First-principles data

DD-RSH-CAM run on ordered AlSb₀.₁₂₅As₀.₈₇₅ (space group F4̄3m), nitrogen in an interstitial position, ordered phase of the alloy finished: d_NN(N–As) at q = +1 = 1.80 Å, d_NN(N–Al) at q = 0 = 1.80 Å, d_NN(N–Al) at q = -1 = 1.78 Å, d_NN(N–Al) at q = -2 = 1.86 Å, d_NN(N–Al) at q = -3 = 1.89 Å